Computed values

GaAs (F-43m), in biaxial tension in (111), equal strains in the plane, free along its normal / RPBE / average in-plane true stress at 12% biaxial strain: 8.83 GPa / average in-plane true stress at 14% biaxial strain: 9.28 GPa / average in-plane true stress at 16% biaxial strain: 9.55 GPa / average in-plane true stress at 18% biaxial strain: 9.68 GPa / average in-plane true stress at 20% biaxial strain: 9.68 GPa / average in-plane true stress at 22% biaxial strain: 9.59 GPa
Nb,N-codoped monoclinic HfO2 (P21/c) with Nb on 12.5% of cation sites and N on 6.25% of anion sites, cell and ions relaxed to zero stress, single Hf28Nb4O60N4 SQS cell / HSE06 (remark: not checked against measurements) / calculated bandgap energy (counting any defect levels): 4.15 eV